Computed values

Task: estimate the HSE result for the (100) surface of BaIrCu (space group C2/m) (15.9 Å film) (remark: doubtful: it includes the strain energy of another functional's geometry).
Answer: surface energy γ 0.5 J/m2

Task: estimate the HSE result for a (001) slab of YAu<sub>2</sub> (space group I4/mmm) (t<sub>film</sub> = 8.9 Å).
Answer: mean density of states in a window of roughly ±0.2 eV centred on E<sub>F</sub> 0.686 states/eV per atom

Task: estimate the GGA-PBEsol result for the (110) surface of HfIrCuAl (space group F-43m) (4.4 Å film).
Answer: E<sub>vac</sub> − E<sub>F</sub> 4.1 eV

Q: What does N12-SX give for a two-dimensional (2D) nanosheet of ordered Hf<sub>0.4</sub>Zr<sub>0.6</sub>Se<sub>2</sub> (space group C2/m) (1L)?
A: The calculated bandgap is 1.3 eV.

Task: estimate the HSE result for a neutral Zn vacancy (site 1 of 3) in Ca2Zn4GeSi3 (space group P-4m2) (30-atom cell, from the pure elements) (remark: doubtful: it includes the strain energy of another functional's geometry).
Answer: formation energy 1.3 eV

Task: estimate the r²SCAN result for La<sub>2</sub>Pd<sub>3</sub>IrSn<sub>4</sub> (space group P-4m2).
Answer: mean density of states in a window of roughly ±0.4 eV centred on E<sub>F</sub> 0.552 states/eV per atom

Task: estimate the GGA-PBEsol result for TiZnGa (space group P6<sub>3</sub>/mmc).
Answer: atomic volume 15 Å3/atom

Q: What does GGA-PBEsol give for the (110) surface of Fe3Pt2Ni (space group P4/mmm) (11.2 Å film)?
A: The surface energy γ is 2.5 J/m2.

Q: What does SOGGA give for the (10-11) surface of α-B (space group R-3m) (4.0 Å film)?
A: The valence band maximum below the vacuum level is 5.2 eV.

Q: What does PET-OMat-S (machine-learned potential) give for a (11-20) slab of V<sub>2</sub>NAs (space group P6<sub>3</sub>/mmc) (t<sub>film</sub> = 6.1 Å)?
A: The surface energy γ is 1.5 J/m2.

Q: What does GGA-PBEsol give for a (10-10) slab of CoAuCu<sub>4</sub>Sn<sub>6</sub> (space group P-3m1) (t<sub>film</sub> = 7.1 Å)?
A: The E<sub>vac</sub> − E<sub>F</sub> is 4.2 eV.

Task: estimate the HSE result for KCaBrI<sub>2</sub> (space group P2<sub>1</sub>/m).
Answer: atomic volume 44 Å3/atom

Task: estimate the r²SCAN result for the (0001) surface of MoPt3Ni3 (space group P63/m) (6.4 Å film).
Answer: E<sub>vac</sub> − E<sub>F</sub> 5.3 eV

Q: What does r²SCAN give for an Au<sub>Ag</sub> center (11-fold site) in YAg<sub>6</sub>Al<sub>4</sub> (space group P-6m2) (sublattice concentration 1/18)?
A: The substitution energy is -0.8 eV.

Q: What does r²SCAN give for a Hf<sub>Al</sub> center (site 2 of 2) in D022 VAl<sub>3</sub> (sublattice concentration 1/27)?
A: The mean density of states in a window of roughly ±0.4 eV centred on E<sub>F</sub> is 0.283 states/eV per atom.

Q: What does HISS give for a Cd<sub>Zn</sub> center (site 3 of 3) in Sr<sub>2</sub>Pd<sub>4</sub>Zn<sub>5</sub> (space group Fmmm) (sublattice concentration 1/15)?
A: The mean density of states in a window of roughly ±0.4 eV centred on E<sub>F</sub> is 0.285 states/eV per atom.